Al on Si's site next to Cl on C's site in 4H-SiC in P63mc (4H polytype, charge 0, on the Si site with 4 C at 1.89 to 1.90 Å and the C site with 4 Si at 1.88 to 1.90 Å, atom: Cl with 3 Si at 2.23 to 2.60 Å and 1 Al at 2.28 Å, part of the defect) was studied in r²SCAN ΔSCF (remark: such values missed their lab check, which had only other elements), where its Cl 2p BE shift referenced to the chlorine-on-carbon defect with charge +3 equals -1.62 eV, its initial-state contribution to the Cl 2p core-level shift relative to substitutional Cl on the C site in charge state +3 equals -1.75 eV and its final-state component of the Cl 2p CLS (vs. Cl_C with q = +3) equals 0.13 eV.

Within PBEsol ΔSCF on r²SCAN geometries, the Na_Cu–Cl_O center in cuprite Cu2O (charge +1, atom: Cl with 3 Cu at 2.11 to 2.18 Å and 1 Na at 2.51 Å, part of the defect) (remark: such values missed their lab check, which had only other elements) is found to have a Cl 2p BE shift referenced to the chlorine-on-oxygen defect with charge +1 of -0.66 eV.